the reaction Ru(cod)(CO)3* → Ru(cyclo[CCH2CH2CHCHCH2CH2CH])(CO)3* + H* on Ru(0001) precovered with 7.5 NH per nm², 1.59 nm² cell, cod: 1,5-cyclooctadiene; r2SCAN+rVV10//rev-vdW-DF2 (remark: the same calculation in rev-vdW-DF2 missed its lab check on clean surfaces' barriers; the layer has a lower arrangement that the search missed; the barrier may be too high, as the path starts above the reactants' lowest state; the saddle has no imaginary mode on a rigid slab); ETS relative to the gas-phase reactant: -2.84 eV; difference in gas-referenced transition-state energy between the covered and clean surfaces (covered − clean): 1.60 eV
reaction Ir(hfac)(CO)2* → Ir(CO)2* + hfac* on Ir(111) precovered with 5.6 CO per nm², 1.61 nm² cell, hfac: hexafluoroacetylacetonate; RPBE//rev-vdW-DF2 (remark: DFT didn't follow the whole path); ETS relative to the gas-phase reactant: 3.11 eV
the reaction MoO2Br2* → MoOBr2* + O* on Mo(321) precovered with 7.2 CH3 per nm², 1.11 nm² cell; rev-vdW-DF2 (remark: this method missed its lab check on clean surfaces' barriers; the barrier may be too high, as the path starts above the reactants' lowest state; the layer rearranges into a higher form than its reference, and a lower one may exist; the search may have missed a lower arrangement of the layer); ETS relative to the gas-phase reactant: -2.73 eV; difference in gas-referenced transition-state energy between the covered and clean surfaces (covered − clean): 3.52 eV
the reaction Rh(CH2CHCHCH2)(Cp)* → Rh(Cp)* + CH2CHCHCH2* on Rh(111) precovered with 10.2 O per nm², 1.57 nm² cell; RPBE//rev-vdW-DF2 (remark: any barrier to entering the layer is left out; DFT didn't follow the whole path; the top lies below the separated reactants or products); ETS relative to the gas-phase reactant: 0.94 eV